Calculated properties

compound	symmetry	case	method	remark	(+1/+2) level relative to the valence band maximum [eV]	(+1/+2) level's depth below the conduction band minimum [eV]	(0/+1) level relative to the valence band maximum [eV]	(0/+1) level's depth below the conduction band minimum [eV]
Ba4N4Ti	P-1, #2	N vacancy, site 2i at 0.08 0.64 0.14	DD-RSH-CAM	further charges may be stable	0.74	1.17	1.90	0.01